DFT results

We ran revPBE+D3 on As substituting for S in In2Ga2SSe3 (space group P3m1) (1 in 4) (remark: doubtful: it includes the strain energy of another functional's geometry) and found that its substitution energy is 1.19 eV.
When Cu2In2STe2Se (space group P1) is calculated with PBE+D3 (remark: doubtful: it includes the strain energy of another functional's geometry), the energy of mixing from Cu2In2SSe3 and Cu2In2STe3 in the C2 structure is 1.994 meV/atom.
We ran SevenNet-0 (machine-learned potential) on a neutral rubidium monovacancy (V_Rb) in cubic perovskite rubidium magnesium trifluoride (40-atom cell, from the pure elements) and found that its formation energy is 4.90 eV.
When the (110) surface of InGa2P3 (space group Cmc21) (11.6 Å film) is calculated with r2SCAN, the electron affinity is 3.76 eV.